PBEsol run on Ga3As2PO12 in C2 finished: mean distance from P to its 4 nearest neighbours = 1.543 Å, mean distance from As to its 4 nearest neighbours = 1.707 Å
r²SCAN run on Ga6In6AsP2Sb9 in P1 finished: mean distance from P to its 4 nearest neighbours = 2.551 Å
PBE run on Al5GaAsP5 in Pmm2 finished: mean distance from P to its 4 nearest neighbours = 2.389 Å
PBEsol run on ordered In0.5Al0.5As0.25P0.5Sb0.25 in Pm finished: mean distance from P to its 4 nearest neighbours = 2.504 Å, mean distance from As to its 4 nearest neighbours = 2.552 Å
r²SCAN run on ordered CdSnAs1.5P0.5 in C2 finished: mean distance from P to its 4 nearest neighbours = 2.558 Å, mean distance from As to its 4 nearest neighbours = 2.640 Å